Computed values

Formula  Symmetry  Method  Surface energy [J/m²]
HgIn14Ge6S28(001) slab  P-1, #2  r²SCAN  0.21